DFT results

Formula  Symmetry  System  Theory  Remark  Result
amorphous phase of In-Ga-Zn-O with 5:1:6 cation stoichiometry  -  Zn atom (bonded to 4 O; 3.60 Å from the defect) at an O vacancy holding one H (charge -1; as H on metal; the missing O was bonded to 1 In, 1 Ga and 1 Zn; nearest metals Ga at 1.8 Å, Zn at 2.1 Å, In at 2.7 Å, In at 3.0 Å and Zn at 3.0 Å)  HSE06 on r2SCAN geometries  such values missed their lab check; a learned potential made the glass; it may ionize in a larger cell; metals trap two of the electrons, and in HSE06 such forms are almost never as stable as charge +1; includes a lasting rearrangement of the glass  ⁶⁷Zn C_Q 25.9 MHz
pseudomorphic aluminum on magnesium (0001)  -  -  GGA-PBEsol  the same calculation in r2SCAN+rVV10 missed its lab check on wetting  per-atom energy of deposited monolayer 1 relative to the unstrained bulk metal (negative if the film wets the substrate) 0.42 eV; energy per atom to add ML 2, referenced to strain-free bulk metal 0.12 eV; energy per atom to add ML 3, referenced to strain-free bulk metal 0.10 eV; change in surface energy on adding the first monolayer, relative to the bulk metal 0.77 J/m2; adsorption energy per atom of the first monolayer, free-atom reference (positive = exothermic) 3.39 eV; energy per atom to bury the first monolayer beneath the top substrate layer -0.25 eV
gaseous CuCl(thf)  -  name: chloro(tetrahydrofuran)copper  binary-encounter-Bethe (BEB) theory on Hartree-Fock orbitals with an ωB97M-V threshold  not checked against measurements; its ionization threshold is unsure; Hartree-Fock's electronic state may differ from DFT's  10 eV total electron ionisation (EI) cross-section 0.397 Å²; 12 eV total electron ionisation (EI) cross-section 1.13 Å²; 15 eV total electron ionisation (EI) cross-section 2.42 Å²; 20 eV total electron ionisation (EI) cross-section 5.36 Å²; 30 eV total electron ionisation (EI) cross-section 10.3 Å²; 50 eV total electron ionisation (EI) cross-section 15.1 Å²
gas-phase reaction Zn(C2H5)I → ZnHI + C2H4  -  -  optB88-vdW//PBE0-D3(BJ)  not checked against measurements  reaction enthalpy at 298 K 101.3 kJ/mol
loss of one H atom from adsorbed CHCHNH to the Al/Ni-terminated NiAl(110) surface, leaving CHCHN* and H*  -  -  rev-vdW-DF2  not checked against measurements  energy of reaction with all species adsorbed separately 0.20 eV
a free-standing (11-20) film of 6 cation layers cut from α (corundum, R-3c) Al2O3  -  indexed on a 4.8 × 4.8 × 13.0 Å cell, with 2 H2O taken up on each face per 36 Å² cell  r2SCAN+rVV10  not checked against measurements  tensile (+) or compressive (−) surface stress along the cell's 5.12 Å axis -2.20 N/m; tension-positive surface stress at right angles to the cell's 5.12 Å side 0.28 N/m; absolute shear surface stress along the 5.12 Å lattice vector 0.69 N/m
α-cristobalite SiO2(101) surface with 4.9 single silanol groups per nm²  -  Cl atom (in Cl3HfMgO; bonded to Hf) of the adsorbed product of the step Mg-O-H* + HfCl4 → Mg-O-HfCl3* + HCl (earlier: MgCp2 binds at O-H and loses Cp as CpH, then H2O replaces the grafted group's Cp with OH, releasing CpH), coverage 0.61 per nm²  PBEsol ΔSCF on r2SCAN+rVV10 geometries  not checked against measurements; the product may have lower forms  Cl 2p3/2 core-electron binding energy shift (ΔCEBE) relative to Cl bound to Hf in an isolated HfCl4 molecule -1.27 eV
NH2/NH-terminated amorphous Si3N4 (4.3 NH2/nm², 4.3 NH/nm²)  -  reaction Mo(CO)6 → MoC6O6(NH2)* (in which the surface's Si-N bond parts, with what it took from the surface in brackets) at a full inhibitor layer of butylamine (bound by BuNH2 → C4H11N*; 1.7 per nm²), 1.16 nm² cell  HSE06-D3(BJ)//r2SCAN+rVV10  not checked against measurements; its edge-sharing tetrahedra may be unusually reactive; one patch of a glass that a learned potential made; the slab has a lower form  transition-state level, with the zero of energy at the separated reactants 0.33 eV; activation energy from the adsorbed state 0.97 eV; transition-state destabilization by the inhibitor (positive if raised), inhibited minus uninhibited surface at their respective best sites -0.54 eV; energy of the adsorbed products relative to the separated reactants -0.75 eV
amorphous TiO2 film surface with an areal OH density of 4.1/nm²  -  reaction O-H* + Ti(NMe2)4 → O-Ti(NMe2)3* + HNMe2 (Ti(NMe2)4 = tetrakis(dimethylamido)titanium) at a full inhibitor layer of butanethiol (bound by BuSH + OH* → C4H9S* + H2O; 2.7 per nm²), less one molecule per cell,, 1.46 nm² cell, gas at 10 Pa  transition-state theory on HSE06-D3(BJ)//r2SCAN+rVV10  not checked against measurements; one patch of a glass that a learned potential made; with estimated vibrations  Arrhenius activation energy of the reaction from the adsorbed state at 250 °C 0.54 eV; log10 of the first-order rate constant for reaction of the adsorbed species, in s⁻¹, at 250 °C 7.8; log10 of the rate constant of the reverse reaction in s⁻¹ at 250 °C 7.3; decadic logarithm of the reaction probability per incident molecule at 250 °C 0.0
clean TiN(100)  -  reaction C2H3O2* → CH3* + CO2 at a full inhibitor layer of acetic acid (bound by AcOH → C2H3O2* + ½ H2; 5.6 per nm²), 1.78 nm² cell  transition-state theory on optB88-vdW//r2SCAN+rVV10  r2SCAN+rVV10 missed its lab check on layers' densities and losses; a higher saddle may lie on the way; faster ways of decomposing weren't searched; with estimated vibrations  log10 of the net rate per site in s⁻¹ at 150 °C, ignoring competing reactions -16.3; log10 of the net rate per site in s⁻¹ at 250 °C, ignoring competing reactions -10.6; log10 of the net rate per site in s⁻¹ at 350 °C, ignoring competing reactions -6.8; log10 of the net rate per site in s⁻¹ at 450 °C, ignoring competing reactions -4.0
single Zn interstitial in densified amorphous SiO2  -  charge +1, Fermi level at mid-gap, mean over cells' lowest sites  r²SCAN  not checked against measurements; the glass is a bond-switching model  solution energy with respect to elemental bulk Zn 2.15 eV; formation energy with μ_Zn set to the energy of an isolated Zn atom 0.67 eV
hydroxylated β-Ga2O3(010), with 5.8 terminal OH and 5.8 bridging OH per nm²  -  etch step *Ga + *OH + HCl(g) → *Ga-Cl + H2O(g) (HCl turning OH into H2O), 1.37 nm² cell  r2SCAN+rVV10  -  change in outward dipole moment per cell after the reaction step and removal of any gaseous product, relative to the surface before the step -0.45 e Å
diamond cubic elemental silicon  Fd-3m, No. 227  interstitial As atom (As_i), charge 0, spin 1/2, about Cs symmetry, nucleus: Si with 1 As at 2.27 Å and 3 Si at 2.28 to 2.37 Å, 2.27 Å from the atom with the most spin  DD-PBE0 on HSE06 geometries  -  N↑ − N↓ in the atom's Voronoi cell 0.064 electrons
aqueous reaction H3PO4 + [Si(OH)3(OGa(OH)3)]⁻ → [P(O)(OH)2(OGa(OH)3)]⁻ + Si(OH)4  -  undissociated molecules at 1 mol/L in pure water, no explicit solvent  r2SCAN-D4/SMD//B3LYP-D4  checked against only a few measurements  reaction free energy at 25 °C -37.3 kJ/mol
S-adsorbed RuAl(110) surface in the CsCl structure, 1 S atom per cell  -  101 Å² surface cell  r²SCAN  -  mean Al-S bond length between added atoms and substrate 2.40 Å; mean Ru-S bond length between added atoms and substrate 2.26 Å
interstitial H2O (molecular or as 2 OH) in a-In-Ga-Zn-O with In:Ga:Zn = 2:1:1  -  at a site beside a void where it rests at charge 0 as two hydroxyls, with O bonded to Zn at 2.06 Å, In at 2.11 Å, and O bonded to Ga at 1.85 Å, Zn at 2.04 Å  HSE06 (relaxed in HSE06)  a learned potential made the glass; not checked against measurements, and a related check on crystals missed; one site in one model  E(2 OH) − E(intact molecule) -0.41 eV
bare Cu(111)  -  reaction RuO4 → RuO3* + O* at a full inhibitor layer of butylphosphonic acid (bound by BuPO3H2 → PC4H10O3* + ½ H2; 5.4 per nm²), less one molecule per cell,, 1.48 nm² cell  optB88-vdW//r2SCAN+rVV10  not checked against measurements; from a constrained structure, not a true saddle; the inhibitors move aside, over an unknown barrier; the reference layer relaxed to a lower form; the top may be a constrained point on the way into the layer  transition-state level, with the zero of energy at the separated reactants -0.08 eV; transition-state destabilization by the inhibitor (positive if raised), inhibited minus uninhibited surface at their respective best sites 1.82 eV
gas-phase reaction Hf(N(CH3)2)3Cp + HOSiH2OSiH2OH → Hf(OSiH2OSiH2OH)(N(CH3)2)2Cp + HN(CH3)2  -  second reactant: a molecular model of a pair of neighbouring silanols; surface modeled: silica  ωB97X-D3(BJ)  -  entropy of the singlet transition state relative to the separated reactants at 298 K and 1 bar -249.9 J/(mol K); ZPVE term in the enthalpy barrier for the singlet channel with respect to infinitely separated reactants 11.7 kJ/mol
gas-phase reaction NbCl4(OEt) → NbCl4 + OEt  -  -  PBE0-D3(BJ)  -  Nb-O bond length to the leaving ligand in the reactant 1.831 Å; Wiberg-Mayer bond order to the leaving group (total) 1.16; relaxed force constant of the breaking bond 444 N/m; net charge on the dissociating ligand in the undissociated reactant from Bader analysis -0.41 e; electronic dissociation energy with fragments kept at their geometries in the reactant 403 kJ/mol
decomposition of adsorbed CH2CCH to adsorbed CH2C and adsorbed CH on Al-terminated θ-CuAl2(001)  -  -  RPBE//rev-vdW-DF2  -  forward activation barrier from the adsorbed reactant 1.73 eV
cubic OsSi (osmium monosilicide)  Pm-3m, No. 221  0.2 at.% excess Os  RPBE + dilute-defect thermodynamics  the same calculation in r2SCAN missed its lab check on diffusion in compounds  apparent activation energy for diffusion by the Os vacancy mechanism at 300 °C, including vacancy formation and migration 6.10 eV; apparent activation energy for diffusion by the Si vacancy mechanism at 300 °C, including vacancy formation and migration 1.88 eV; apparent diffusion activation energy at 300 °C, Si antisite–vacancy complex mechanism, formation plus migration 9.00 eV; total effective activation energy Q for diffusion by Si_i at 300 °C, sum of interstitial formation and migration terms 7.07 eV
single Al atom on free-standing graphene with a single C vacancy (biaxial tension, 4%)  -  -  rev-vdW-DF2 on r2SCAN+rVV10 geometries  not checked against measurements; leaving the opening costs more  out-of-plane migration barrier through the layer from the landing site 0.09 eV
amorphous ternary oxide containing indium and zinc in a mole ratio of 1 to 5  -  O atom (bonded to 1 In and 3 Zn; 3.68 Å from the defect) at an O vacancy (charge +2; the missing O was bonded to 4 Zn; nearest metals Zn at 1.7 Å, Zn at 2.1 Å, Zn at 2.9 Å, Zn at 2.9 Å and Zn at 3.0 Å)  r²SCAN  such values missed their lab check; a learned potential made the glass  ¹⁷O quadrupole coupling C_Q (eQV_zz/h) 4.31 MHz; electric field gradient asymmetry parameter 0.38
cubic Pt3Ti  Pm-3m, No. 221  superlattice intrinsic stacking fault on the (111) plane, with a shift of 1/3[-1-12]  PBEsol on r2SCAN geometries  the same calculation in r2SCAN missed its lab check  fault energy per unit area -55.1 mJ/m²